Computed values

compound, symmetry, system, observed, method, remark, result
In4GaAs3Sb2, Cm, -, -, r²SCAN, -, lattice constant a 7.603 Å; lattice constant b 4.389 Å; lattice constant c 18.17 Å
ScNiC2, P4/nmm, -, -, r²SCAN, -, lattice constant a 3.347 Å; lattice constant c 7.254 Å; density 5.217 g/cm³; mean distance to the nearest neighbour 1.750 Å; shortest distance between two atoms 1.371 Å
Sr2MgPd3Ge4, P-4m2, -, -, r²SCAN, -, lattice constant a 4.390 Å; lattice constant c 10.62 Å
In5Sn2Bi4, P2/m, -, -, GGA-PBEsol, -, lattice constant a 8.342 Å; lattice constant b 3.358 Å; lattice constant c 10.97 Å
TaCrB4, P6/mmm, -, -, GGA-PBEsol, -, lattice constant a 3.057 Å; lattice constant c 6.137 Å; density 9.234 g/cm³; mean distance to the nearest neighbour 1.957 Å; shortest distance between two atoms 1.765 Å
RbLuO2, P63/mmc, -, RbLuO2 (R-3m): density = 7.6 g/cm³, HSE, -, lattice constant a 3.414 Å; lattice constant c 12.97 Å; density 7.421 g/cm³; mean distance to the nearest neighbour 2.425 Å; shortest distance between two atoms 2.270 Å
In2AlPAs2, I-4m2, "substitutional Te impurity at the As site, doped with 25% tellurium", -, r²SCAN, -, lattice constant a 4.234 Å; lattice constant c 18.09 Å; mean distance from the doped site to its 4 nearest neighbours 2.859 Å; change in volume per atom 5.671 %
CdHg2S2Se, Cmc21, "substitutional As impurity at the Se site, 1 of 6 replaced", -, r²SCAN, -, lattice constant a 12.71 Å; lattice constant b 7.317 Å; lattice constant c 6.939 Å; mean distance from the doped site to its 4 nearest neighbours 2.570 Å; change in volume per atom -0.201 %
Pb3Cd2S5, C2/m, -, -, r²SCAN, -, lattice constant a 12.69 Å; lattice constant b 5.859 Å; lattice constant c 9.037 Å; density 6.915 g/cm³; mean distance to the nearest neighbour 2.742 Å; β of the conventional cell 134.0 °
Fe5GaAl2, I4/mmm, -, -, GGA-PBEsol, -, lattice constant a 5.638 Å; lattice constant c 5.641 Å
Mg2Cd2S3Se, Amm2, -, -, GGA-PBEsol, -, lattice constant a 4.119 Å; lattice constant b 8.253 Å; lattice constant c 11.51 Å; density 3.808 g/cm³; mean distance to the nearest neighbour 2.485 Å; mean distance from Cd to its 4 nearest neighbours 2.553 Å
Ba2Pt2InSnGe4, P4mm, -, -, r²SCAN, "doubtful: the k-mesh, or the interpolation on it, may be too coarse", lattice constant a 4.700 Å; lattice constant c 10.63 Å